1. Ni₃Sb₂Se₂ (space group C2/m): r²SCAN plasma frequency 3.53 eV, RMS Fermi velocity 5.17 ×10⁵ m/s, ρλ 22.2 ×10⁻¹⁶ Ω m², minimum plasma frequency 2.87 eV, largest intraband plasma frequency 4.01 eV, resistivity × MFP along the best axis 17.6 ×10⁻¹⁶ Ω m²
2. CaY₂HfAs₄ (space group P2/m): r²SCAN plasma frequency 2.02 eV, RMS Fermi velocity 5.61 ×10⁵ m/s, ρλ 70.4 ×10⁻¹⁶ Ω m², minimum plasma frequency 1.95 eV, largest intraband plasma frequency 2.07 eV, resistivity × MFP along the best axis 67.2 ×10⁻¹⁶ Ω m²
3. Mg₂Pd₅Ag (space group I4/mmm): r²SCAN plasma frequency 5.21 eV, RMS Fermi velocity 4.76 ×10⁵ m/s, ρλ 10.4 ×10⁻¹⁶ Ω m², minimum plasma frequency 5.20 eV, largest intraband plasma frequency 5.22 eV, resistivity × MFP along the best axis 10.1 ×10⁻¹⁶ Ω m²
4. HfZrBiSb (space group P3̄m1): r2SCAN+rVV10 plasma frequency 2.29 eV, RMS Fermi velocity 3.77 ×10⁵ m/s, ρλ 37.8 ×10⁻¹⁶ Ω m², minimum plasma frequency 1.82 eV, largest intraband plasma frequency 2.49 eV, resistivity × MFP along the best axis 32.8 ×10⁻¹⁶ Ω m²
5. Sc3RuRh2Si3 (space group Amm2): r²SCAN plasma frequency 4.50 eV, RMS Fermi velocity 5.86 ×10⁵ m/s, ρλ 14.9 ×10⁻¹⁶ Ω m², minimum plasma frequency 1.63 eV, largest intraband plasma frequency 7.41 eV, resistivity × MFP along the best axis 5.73 ×10⁻¹⁶ Ω m²
6. Zr4BiAsP2 (space group P-6m2): r²SCAN plasma frequency 2.38 eV, RMS Fermi velocity 4.31 ×10⁵ m/s, ρλ 40.8 ×10⁻¹⁶ Ω m², minimum plasma frequency 1.78 eV, largest intraband plasma frequency 2.63 eV, resistivity × MFP along the best axis 34.0 ×10⁻¹⁶ Ω m²
7. VRh (space group Cmmm): r²SCAN plasma frequency 3.53 eV, RMS Fermi velocity 3.80 ×10⁵ m/s, ρλ 16.5 ×10⁻¹⁶ Ω m², minimum plasma frequency 2.99 eV, largest intraband plasma frequency 4.36 eV, resistivity × MFP along the best axis 11.2 ×10⁻¹⁶ Ω m²
8. ScHf₃Zr₄N₈ (space group R3̄m): r²SCAN plasma frequency 6.72 eV, RMS Fermi velocity 8.32 ×10⁵ m/s, ρλ 9.68 ×10⁻¹⁶ Ω m², minimum plasma frequency 6.15 eV, largest intraband plasma frequency 6.99 eV, resistivity × MFP along the best axis 9.06 ×10⁻¹⁶ Ω m²
9. Ti2S (space group Pnnm): r²SCAN plasma frequency 2.20 eV, RMS Fermi velocity 2.12 ×10⁵ m/s, ρλ 23.0 ×10⁻¹⁶ Ω m², minimum plasma frequency 1.86 eV, largest intraband plasma frequency 2.66 eV, resistivity × MFP along the best axis 15.4 ×10⁻¹⁶ Ω m²
10. YIrGe (space group Pnma): r²SCAN plasma frequency 2.66 eV, RMS Fermi velocity 4.02 ×10⁵ m/s, ρλ 29.8 ×10⁻¹⁶ Ω m², minimum plasma frequency 2.11 eV, largest intraband plasma frequency 2.92 eV, resistivity × MFP along the best axis 23.2 ×10⁻¹⁶ Ω m²
11. SrRuIn₄ (space group Pmma): r²SCAN plasma frequency 3.42 eV, RMS Fermi velocity 4.23 ×10⁵ m/s, ρλ 19.5 ×10⁻¹⁶ Ω m², minimum plasma frequency 2.54 eV, largest intraband plasma frequency 4.19 eV, resistivity × MFP along the best axis 14.1 ×10⁻¹⁶ Ω m²
12. Hf₄PdGa (space group I422): r²SCAN plasma frequency 2.97 eV, RMS Fermi velocity 2.83 ×10⁵ m/s, ρλ 17.9 ×10⁻¹⁶ Ω m², minimum plasma frequency 2.08 eV, largest intraband plasma frequency 4.22 eV, resistivity × MFP along the best axis 10.3 ×10⁻¹⁶ Ω m²